Relaxed structures from a DFT study of Ru substituting for W at the coincidence interface of tetragonal WSi2(110) with Si-terminated 3C-SiC(111)

They can include metastable forms and reference structures, such as a clean host or a free molecule. Learned potentials proposed many of the starting structures, and made any amorphous part.

A slab (C36RuSi84W23, net moment 8.7 μB), relaxed in r2SCAN with the first 30 atoms held:
144
Lattice="9.0288 0 0 4.4595 7.8506 0 0 0 34.72" pbc="T T F"
Si 7.448 2.585 14.011
Si 13.433 7.814 14.011
Si 4.469 2.589 14.061
Si 10.497 2.604 14.068
Si 5.922 5.197 14.061
Si 11.966 5.221 14.061
Si 8.931 5.202 14.188
Si 7.412 7.81 14.188
Si 10.431 7.822 14.177
C 8.975 1.719 14.557
C 4.418 4.321 14.622
C 2.96 1.752 14.811
C 5.986 1.759 14.758
C 7.391 4.272 14.752
C 10.493 4.323 14.811
C 5.844 6.931 14.752
C 8.92 6.942 14.765
C 11.994 6.95 14.758
Si 8.912 1.682 16.43
Si 4.374 4.296 16.503
Si 4.36 1.635 16.777
W 6.633 2.964 16.818
Si 11.082 5.598 16.777
W 4.332 6.918 16.818
Si 2.108 0.339 16.876
Si 6.671 0.378 16.922
W 2.113 2.98 16.853
Si 8.843 4.28 16.876
Si 6.616 5.601 16.881
W 8.863 6.908 16.993
Si 4.46 2.591 6.5
Si 7.47 2.596 6.519
Si 10.482 2.596 6.517
Si 5.953 5.215 6.506
Si 8.958 5.214 6.513
Si 11.963 5.213 6.5
Si 7.436 7.828 6.513
Si 10.441 7.827 6.509
Si 13.454 7.827 6.519
C 2.962 1.72 7.138
C 5.965 1.719 7.133
C 8.979 1.721 7.138
C 4.446 4.337 7.112
C 7.456 4.34 7.141
C 10.465 4.34 7.138
C 5.935 6.954 7.141
C 8.941 6.954 7.144
C 11.948 6.952 7.133
Si 2.961 1.718 9.036
Si 5.96 1.715 9.031
Si 8.976 1.719 9.037
Si 4.443 4.336 9.01
Si 7.455 4.34 9.039
Si 10.463 4.341 9.036
Si 11.943 6.949 9.031
Si 5.934 6.952 9.039
Si 8.938 6.952 9.043
C 5.945 3.463 9.648
C 4.426 6.072 9.648
C 1.459 0.846 9.666
C 4.463 0.838 9.685
C 7.467 0.841 9.654
C 2.947 3.465 9.654
C 8.964 3.465 9.666
C 7.442 6.081 9.689
C 10.44 6.081 9.685
Si 7.463 0.839 11.543
Si 2.946 3.465 11.542
Si 5.946 3.46 11.534
Si 4.424 6.075 11.534
Si 1.458 0.847 11.559
Si 4.459 0.829 11.589
Si 8.964 3.464 11.559
Si 7.442 6.082 11.593
Si 10.431 6.082 11.589
C 7.451 2.586 12.139
C 13.436 7.815 12.139
C 4.448 2.577 12.179
C 10.484 2.597 12.177
C 5.933 5.203 12.176
C 11.945 5.209 12.178
C 10.436 7.824 12.243
C 8.94 5.188 12.251
C 7.405 7.826 12.251
Si 10.026 2.332 19.028
Si 3.22 3.625 19.024
W 3.253 1.014 19.135
W 7.768 1.017 19.143
Si 5.501 2.343 19.059
Si 7.74 3.605 19.08
W 5.476 4.939 19.118
W 9.994 4.944 19.135
Si 7.726 6.248 19.143
Si 12.26 6.242 19.059
Si 5.435 7.565 19.08
Si 9.983 7.561 19.143
Si 2.132 0.368 21.36
Si 6.656 0.371 21.363
Si 4.367 1.669 21.362
Si 8.886 1.67 21.372
W 2.108 2.979 21.377
W 6.62 2.98 21.377
Si 4.359 4.29 21.353
Si 8.878 4.29 21.36
Si 6.587 5.587 21.359
Si 11.113 5.591 21.363
W 4.337 6.902 21.376
W 8.851 6.904 21.4
W 3.249 1.018 23.641
W 7.766 1.018 23.639
Si 5.501 2.326 23.638
Si 10.018 2.329 23.643
Si 3.223 3.629 23.635
Si 7.743 3.631 23.637
W 5.477 4.941 23.63
W 9.994 4.942 23.641
Si 7.731 6.253 23.644
Si 12.244 6.254 23.638
Si 5.457 7.559 23.637
Si 9.974 7.558 23.649
Si 2.129 0.369 25.934
Si 6.65 0.369 25.944
Si 4.369 1.666 25.934
Si 8.879 1.667 25.943
W 2.12 2.988 25.907
W 6.627 2.97 25.872
Si 4.356 4.289 25.896
Si 8.876 4.289 25.934
Si 6.599 5.595 25.896
Si 11.11 5.596 25.934
W 4.33 6.915 25.872
W 8.837 6.897 25.906
Ru 5.478 4.943 27.898
W 3.249 1.018 28.068
W 7.763 1.018 28.077
W 9.993 4.943 28.068
Si 5.532 2.383 28.201
Si 3.206 3.62 28.231
Si 7.679 3.631 28.202
Si 7.751 6.266 28.231
Si 12.307 6.254 28.201
Si 5.425 7.504 28.201
Si 10.049 2.348 28.259
Si 9.937 7.538 28.259

A slab (C36RuSi84W23, net moment 6.7 μB), relaxed in r2SCAN with the first 30 atoms held:
144
Lattice="9.0288 0 0 4.4595 7.8506 0 0 0 34.72" pbc="T T F"
Si 7.448 2.585 14.011
Si 13.433 7.814 14.011
Si 4.469 2.589 14.061
Si 10.497 2.604 14.068
Si 5.922 5.197 14.061
Si 11.966 5.221 14.061
Si 8.931 5.202 14.188
Si 7.412 7.81 14.188
Si 10.431 7.822 14.177
C 8.975 1.719 14.557
C 4.418 4.321 14.622
C 2.96 1.752 14.811
C 5.986 1.759 14.758
C 7.391 4.272 14.752
C 10.493 4.323 14.811
C 5.844 6.931 14.752
C 8.92 6.942 14.765
C 11.994 6.95 14.758
Si 8.912 1.682 16.43
Si 4.374 4.296 16.503
Si 4.36 1.635 16.777
W 6.633 2.964 16.818
Si 11.082 5.598 16.777
W 4.332 6.918 16.818
Si 2.108 0.339 16.876
Si 6.671 0.378 16.922
W 2.113 2.98 16.853
Si 8.843 4.28 16.876
Si 6.616 5.601 16.881
W 8.863 6.908 16.993
Ru 2.953 1.712 4.957
Si 2.976 0.035 6.54
Si 1.505 2.565 6.54
Si 4.412 2.563 6.524
Si 7.473 2.603 6.508
Si 5.96 5.212 6.497
Si 8.954 5.21 6.503
Si 11.966 5.201 6.47
Si 10.432 7.833 6.481
Si 13.467 7.834 6.489
C 5.96 1.724 7.109
C 8.987 1.726 7.117
C 4.449 4.329 7.09
C 7.458 4.34 7.142
C 10.466 4.33 7.112
C 5.944 6.957 7.119
C 8.934 6.957 7.119
C 11.95 6.952 7.094
C 2.965 1.721 7.312
Si 5.957 1.716 9.021
Si 8.981 1.72 9.028
Si 4.442 4.332 9
Si 7.455 4.34 9.037
Si 10.466 4.336 9.025
Si 11.944 6.949 9.003
Si 5.937 6.955 9.03
Si 8.936 6.955 9.033
Si 2.962 1.718 9.121
C 7.468 0.84 9.636
C 5.944 3.462 9.643
C 4.426 6.073 9.63
C 1.449 0.84 9.69
C 4.474 0.832 9.707
C 2.948 3.478 9.676
C 8.966 3.464 9.661
C 7.442 6.082 9.683
C 10.442 6.081 9.665
Si 7.463 0.838 11.534
Si 5.945 3.459 11.531
Si 4.423 6.075 11.525
Si 1.452 0.843 11.571
Si 4.466 0.825 11.6
Si 2.946 3.472 11.554
Si 8.965 3.463 11.556
Si 7.442 6.082 11.59
Si 10.432 6.083 11.58
C 7.451 2.585 12.135
C 13.431 7.812 12.141
C 4.448 2.577 12.181
C 10.484 2.597 12.18
C 5.931 5.203 12.171
C 8.941 5.188 12.246
C 11.945 5.214 12.18
C 10.441 7.822 12.245
C 7.405 7.825 12.254
Si 10.028 2.332 19.029
Si 3.222 3.625 19.022
W 3.255 1.014 19.133
W 7.77 1.017 19.14
Si 5.503 2.343 19.059
Si 7.741 3.605 19.08
W 5.478 4.939 19.117
W 9.996 4.943 19.133
Si 7.727 6.247 19.142
Si 12.262 6.241 19.058
Si 5.437 7.564 19.08
Si 9.984 7.561 19.143
Si 2.136 0.368 21.354
Si 6.66 0.37 21.36
Si 4.372 1.67 21.359
Si 8.891 1.669 21.368
W 2.113 2.98 21.376
W 6.627 2.974 21.37
Si 4.365 4.29 21.356
Si 8.88 4.289 21.356
Si 6.589 5.584 21.363
Si 11.117 5.59 21.357
W 4.338 6.906 21.374
W 8.853 6.903 21.399
W 3.259 1.024 23.633
W 7.771 1.018 23.648
Si 5.51 2.333 23.637
Si 10.026 2.335 23.629
Si 7.74 3.631 23.636
W 5.487 4.932 23.615
W 9.992 4.941 23.633
Si 12.252 6.241 23.63
Si 5.471 7.55 23.629
Si 9.973 7.559 23.637
Si 3.241 3.637 23.651
Si 7.722 6.245 23.661
W 4.352 6.889 25.845
Si 6.663 0.333 25.919
Si 2.156 0.391 25.91
Si 8.913 1.643 25.917
Si 4.397 1.696 25.906
W 2.125 3.004 25.896
W 6.635 2.967 25.921
Si 8.845 4.284 25.906
Si 11.087 5.589 25.91
W 8.831 6.906 25.896
Si 4.404 4.313 25.988
Si 6.564 5.57 25.989
W 7.886 0.819 28.037
W 3.353 1.133 28.046
W 9.851 4.915 28.046
Si 12.241 6.114 28.114
Si 5.589 7.498 28.114
Si 10.07 2.288 28.199
Si 3.082 3.682 28.247
Si 7.768 6.41 28.247
Si 9.988 7.496 28.2
Si 5.711 2.194 28.252
Si 7.764 3.388 28.253

A slab (C36RuSi84W23, net moment 4.7 μB), relaxed in r2SCAN with the first 30 atoms held:
144
Lattice="9.0288 0 0 4.4595 7.8506 0 0 0 34.72" pbc="T T F"
Si 7.448 2.585 14.011
Si 13.433 7.814 14.011
Si 4.469 2.589 14.061
Si 10.497 2.604 14.068
Si 5.922 5.197 14.061
Si 11.966 5.221 14.061
Si 8.931 5.202 14.188
Si 7.412 7.81 14.188
Si 10.431 7.822 14.177
C 8.975 1.719 14.557
C 4.418 4.321 14.622
C 2.96 1.752 14.811
C 5.986 1.759 14.758
C 7.391 4.272 14.752
C 10.493 4.323 14.811
C 5.844 6.931 14.752
C 8.92 6.942 14.765
C 11.994 6.95 14.758
Si 8.912 1.682 16.43
Si 4.374 4.296 16.503
Si 4.36 1.635 16.777
W 6.633 2.964 16.818
Si 11.082 5.598 16.777
W 4.332 6.918 16.818
Si 2.108 0.339 16.876
Si 6.671 0.378 16.922
W 2.113 2.98 16.853
Si 8.843 4.28 16.876
Si 6.616 5.601 16.881
W 8.863 6.908 16.993
Ru 7.439 6.079 4.661
Si 4.491 2.6 6.433
Si 11.986 5.235 6.433
Si 6.098 5.299 6.405
Si 8.788 5.308 6.393
Si 7.434 7.633 6.393
Si 7.457 2.65 6.57
Si 4.466 7.789 6.57
Si 10.408 7.808 6.574
Si 10.487 2.599 6.777
C 2.971 1.664 6.97
C 4.497 4.367 6.99
C 10.422 4.376 6.97
C 5.966 1.72 7.121
C 8.973 1.717 7.107
C 11.95 6.952 7.121
C 7.459 4.33 7.257
C 5.927 6.961 7.257
C 8.954 6.961 7.251
Si 4.466 4.349 8.935
Si 2.966 1.696 8.994
Si 5.955 1.724 9.027
Si 10.447 4.356 8.994
Si 11.948 6.941 9.027
Si 8.976 1.719 9.064
Si 7.452 4.344 9.083
Si 5.936 6.948 9.083
Si 8.934 6.95 9.078
C 7.464 0.839 9.644
C 2.95 3.467 9.566
C 4.46 0.847 9.683
C 1.466 0.855 9.674
C 5.932 3.465 9.653
C 8.975 3.467 9.674
C 4.421 6.061 9.653
C 7.444 6.082 9.74
C 10.447 6.074 9.683
Si 7.463 0.839 11.542
Si 2.948 3.466 11.509
Si 5.937 3.463 11.534
Si 4.422 6.067 11.534
Si 4.453 0.836 11.59
Si 1.463 0.852 11.566
Si 8.971 3.466 11.566
Si 7.442 6.082 11.615
Si 10.434 6.073 11.59
C 7.45 2.588 12.133
C 13.437 7.814 12.133
C 4.441 2.581 12.174
C 10.491 2.601 12.173
C 5.93 5.201 12.183
C 11.945 5.201 12.174
C 10.434 7.823 12.232
C 8.944 5.186 12.259
C 7.405 7.829 12.259
Si 10.027 2.331 19.029
Si 3.221 3.624 19.022
W 3.253 1.013 19.133
W 7.769 1.016 19.14
Si 5.501 2.343 19.059
Si 7.739 3.604 19.08
W 5.477 4.938 19.116
W 9.994 4.943 19.133
Si 7.726 6.247 19.142
Si 12.261 6.241 19.059
Si 5.435 7.564 19.08
Si 9.982 7.56 19.143
Si 2.133 0.367 21.354
Si 6.657 0.369 21.36
Si 4.369 1.669 21.359
Si 8.888 1.668 21.368
W 2.11 2.979 21.376
W 6.624 2.974 21.37
Si 4.362 4.289 21.356
Si 8.877 4.288 21.356
Si 6.586 5.583 21.362
Si 11.114 5.589 21.357
W 4.335 6.905 21.374
W 8.85 6.902 21.399
W 3.254 1.022 23.633
W 7.767 1.017 23.648
Si 5.505 2.331 23.637
Si 10.021 2.333 23.629
Si 7.736 3.63 23.636
W 5.483 4.93 23.615
W 9.987 4.939 23.633
Si 12.248 6.239 23.63
Si 5.467 7.548 23.629
Si 9.969 7.558 23.637
Si 3.237 3.635 23.651
Si 7.718 6.244 23.661
W 4.347 6.887 25.845
Si 6.657 0.331 25.919
Si 2.15 0.389 25.91
Si 8.907 1.641 25.917
Si 4.392 1.695 25.906
W 2.12 3.002 25.896
W 6.63 2.965 25.921
Si 8.84 4.283 25.906
Si 11.082 5.588 25.91
W 8.825 6.905 25.896
Si 4.398 4.311 25.988
Si 6.559 5.569 25.989
W 7.88 0.818 28.037
W 3.347 1.132 28.046
W 9.845 4.913 28.046
Si 12.235 6.113 28.114
Si 5.583 7.497 28.115
Si 10.064 2.287 28.199
Si 3.076 3.681 28.247
Si 7.762 6.408 28.246
Si 9.982 7.495 28.2
Si 5.705 2.192 28.252
Si 7.758 3.387 28.253

A slab (C36RuSi84W23, net moment 6.7 μB), relaxed in r2SCAN with the first 30 atoms held:
144
Lattice="9.0288 0 0 4.4595 7.8506 0 0 0 34.72" pbc="T T F"
Si 7.448 2.585 14.011
Si 13.433 7.814 14.011
Si 4.469 2.589 14.061
Si 10.497 2.604 14.068
Si 5.922 5.197 14.061
Si 11.966 5.221 14.061
Si 8.931 5.202 14.188
Si 7.412 7.81 14.188
Si 10.431 7.822 14.177
C 8.975 1.719 14.557
C 4.418 4.321 14.622
C 2.96 1.752 14.811
C 5.986 1.759 14.758
C 7.391 4.272 14.752
C 10.493 4.323 14.811
C 5.844 6.931 14.752
C 8.92 6.942 14.765
C 11.994 6.95 14.758
Si 8.912 1.682 16.43
Si 4.374 4.296 16.503
Si 4.36 1.635 16.777
W 6.633 2.964 16.818
Si 11.082 5.598 16.777
W 4.332 6.918 16.818
Si 2.108 0.339 16.876
Si 6.671 0.378 16.922
W 2.113 2.98 16.853
Si 8.843 4.28 16.876
Si 6.616 5.601 16.881
W 8.863 6.908 16.993
Ru 5.968 1.714 4.962
Si 5.98 0.031 6.538
Si 4.506 2.564 6.529
Si 7.42 2.566 6.54
Si 10.48 2.602 6.505
Si 5.951 5.203 6.476
Si 8.962 5.209 6.502
Si 11.956 5.209 6.488
Si 7.445 7.834 6.484
Si 13.443 7.833 6.487
C 2.966 1.725 7.115
C 8.97 1.725 7.114
C 4.442 4.329 7.09
C 7.455 4.33 7.115
C 10.464 4.339 7.139
C 5.934 6.954 7.101
C 8.947 6.956 7.121
C 11.939 6.954 7.11
C 5.963 1.719 7.304
Si 2.963 1.718 9.027
Si 8.971 1.719 9.027
Si 4.443 4.332 9.001
Si 7.452 4.336 9.028
Si 10.462 4.34 9.033
Si 5.933 6.952 9.011
Si 8.939 6.954 9.033
Si 11.939 6.951 9.022
Si 5.959 1.715 9.116
C 1.458 0.845 9.648
C 2.947 3.464 9.649
C 4.426 6.073 9.63
C 4.451 0.831 9.707
C 7.477 0.834 9.676
C 5.943 3.475 9.67
C 8.961 3.464 9.66
C 7.439 6.081 9.669
C 10.44 6.081 9.679
Si 2.947 3.464 11.539
Si 5.945 3.468 11.546
Si 4.425 6.075 11.525
Si 1.458 0.845 11.55
Si 4.453 0.825 11.6
Si 7.47 0.835 11.554
Si 8.962 3.463 11.555
Si 7.441 6.082 11.584
Si 10.431 6.083 11.586
C 7.451 2.586 12.142
C 13.441 7.812 12.14
C 4.447 2.577 12.181
C 10.483 2.595 12.172
C 5.932 5.208 12.177
C 8.939 5.188 12.245
C 11.945 5.209 12.174
C 10.436 7.823 12.246
C 7.4 7.823 12.252
Si 10.026 2.331 19.029
Si 3.22 3.625 19.022
W 3.252 1.013 19.133
W 7.767 1.016 19.14
Si 5.5 2.342 19.059
Si 7.738 3.604 19.079
W 5.476 4.938 19.117
W 9.993 4.942 19.133
Si 7.724 6.247 19.142
Si 12.26 6.241 19.059
Si 5.434 7.564 19.079
Si 9.981 7.56 19.143
Si 2.13 0.366 21.354
Si 6.654 0.369 21.361
Si 4.366 1.669 21.359
Si 8.885 1.667 21.368
W 2.107 2.978 21.376
W 6.621 2.973 21.37
Si 4.36 4.288 21.356
Si 8.874 4.288 21.356
Si 6.583 5.583 21.363
Si 11.111 5.589 21.357
W 4.333 6.904 21.374
W 8.848 6.901 21.399
W 3.251 1.021 23.633
W 7.763 1.016 23.648
Si 5.502 2.33 23.637
Si 10.018 2.332 23.629
Si 7.732 3.629 23.636
W 5.479 4.929 23.615
W 9.984 4.938 23.633
Si 12.244 6.239 23.63
Si 5.463 7.547 23.629
Si 9.965 7.557 23.637
Si 3.233 3.634 23.651
Si 7.714 6.243 23.661
W 4.342 6.886 25.845
Si 6.652 0.331 25.919
Si 2.145 0.388 25.91
Si 8.902 1.641 25.917
Si 4.387 1.694 25.906
W 2.115 3.001 25.897
W 6.625 2.964 25.921
Si 8.835 4.282 25.906
Si 11.077 5.587 25.91
W 8.821 6.904 25.896
Si 4.394 4.311 25.988
Si 6.554 5.568 25.989
W 7.874 0.817 28.037
W 3.342 1.13 28.046
W 9.84 4.912 28.046
Si 12.229 6.112 28.115
Si 5.578 7.497 28.114
Si 10.059 2.286 28.199
Si 3.071 3.679 28.248
Si 7.757 6.407 28.247
Si 9.977 7.493 28.2
Si 5.7 2.192 28.253
Si 7.752 3.386 28.254

A slab (C36RuSi84W23, net moment 5.2 μB), relaxed in r2SCAN with the first 30 atoms held:
144
Lattice="9.0288 0 0 4.4595 7.8506 0 0 0 34.72" pbc="T T F"
Si 7.448 2.585 14.011
Si 13.433 7.814 14.011
Si 4.469 2.589 14.061
Si 10.497 2.604 14.068
Si 5.922 5.197 14.061
Si 11.966 5.221 14.061
Si 8.931 5.202 14.188
Si 7.412 7.81 14.188
Si 10.431 7.822 14.177
C 8.975 1.719 14.557
C 4.418 4.321 14.622
C 2.96 1.752 14.811
C 5.986 1.759 14.758
C 7.391 4.272 14.752
C 10.493 4.323 14.811
C 5.844 6.931 14.752
C 8.92 6.942 14.765
C 11.994 6.95 14.758
Si 8.912 1.682 16.43
Si 4.374 4.296 16.503
Si 4.36 1.635 16.777
W 6.633 2.964 16.818
Si 11.082 5.598 16.777
W 4.332 6.918 16.818
Si 2.108 0.339 16.876
Si 6.671 0.378 16.922
W 2.113 2.98 16.853
Si 8.843 4.28 16.876
Si 6.616 5.601 16.881
W 8.863 6.908 16.993
Ru 2.953 1.713 4.978
Si 2.976 0.026 6.548
Si 1.497 2.569 6.549
Si 4.42 2.568 6.533
Si 7.472 2.605 6.503
Si 5.962 5.211 6.492
Si 8.951 5.209 6.498
Si 11.965 5.203 6.467
Si 10.434 7.832 6.477
Si 13.464 7.833 6.486
C 5.962 1.724 7.109
C 8.985 1.725 7.117
C 4.449 4.331 7.091
C 7.457 4.34 7.144
C 10.466 4.332 7.112
C 5.942 6.955 7.12
C 8.936 6.956 7.119
C 11.95 6.952 7.098
C 2.964 1.721 7.299
Si 5.958 1.716 9.022
Si 8.979 1.72 9.029
Si 4.443 4.333 9.001
Si 7.455 4.34 9.036
Si 10.465 4.337 9.026
Si 11.944 6.949 9.004
Si 5.936 6.954 9.031
Si 8.937 6.954 9.033
Si 2.962 1.718 9.117
C 7.468 0.84 9.637
C 5.944 3.462 9.643
C 4.425 6.073 9.631
C 1.45 0.841 9.686
C 4.473 0.832 9.704
C 2.948 3.476 9.673
C 8.966 3.464 9.661
C 7.442 6.082 9.683
C 10.442 6.081 9.666
Si 7.463 0.838 11.535
Si 5.945 3.459 11.531
Si 4.423 6.075 11.526
Si 1.452 0.843 11.57
Si 4.465 0.825 11.599
Si 2.946 3.472 11.553
Si 8.965 3.463 11.556
Si 7.442 6.082 11.59
Si 10.431 6.082 11.581
C 7.451 2.585 12.135
C 13.431 7.812 12.14
C 4.448 2.577 12.18
C 10.484 2.597 12.179
C 5.932 5.203 12.171
C 8.941 5.188 12.246
C 11.945 5.214 12.179
C 10.441 7.822 12.243
C 7.405 7.825 12.253
Si 10.027 2.331 19.029
Si 3.22 3.625 19.022
W 3.253 1.013 19.133
W 7.768 1.016 19.14
Si 5.501 2.342 19.059
Si 7.739 3.604 19.079
W 5.477 4.938 19.117
W 9.994 4.942 19.133
Si 7.726 6.247 19.142
Si 12.261 6.241 19.059
Si 5.435 7.564 19.08
Si 9.982 7.56 19.143
Si 2.132 0.367 21.354
Si 6.657 0.369 21.361
Si 4.369 1.669 21.359
Si 8.887 1.668 21.368
W 2.11 2.979 21.376
W 6.623 2.974 21.37
Si 4.362 4.289 21.356
Si 8.877 4.288 21.356
Si 6.586 5.583 21.363
Si 11.114 5.589 21.357
W 4.335 6.905 21.374
W 8.85 6.902 21.399
W 3.254 1.022 23.633
W 7.766 1.017 23.648
Si 5.505 2.331 23.637
Si 10.021 2.333 23.629
Si 7.736 3.63 23.636
W 5.483 4.93 23.615
W 9.987 4.939 23.633
Si 12.248 6.239 23.63
Si 5.466 7.548 23.629
Si 9.969 7.558 23.637
Si 3.236 3.635 23.651
Si 7.718 6.244 23.661
W 4.346 6.887 25.845
Si 6.657 0.332 25.919
Si 2.15 0.389 25.91
Si 8.907 1.641 25.917
Si 4.392 1.695 25.906
W 2.119 3.002 25.896
W 6.629 2.965 25.921
Si 8.839 4.283 25.906
Si 11.082 5.588 25.91
W 8.825 6.905 25.896
Si 4.398 4.311 25.988
Si 6.558 5.569 25.989
W 7.879 0.818 28.037
W 3.347 1.131 28.046
W 9.845 4.913 28.046
Si 12.235 6.112 28.114
Si 5.583 7.498 28.115
Si 10.064 2.287 28.199
Si 3.076 3.68 28.247
Si 7.762 6.408 28.246
Si 9.982 7.494 28.2
Si 5.705 2.193 28.252
Si 7.757 3.387 28.253
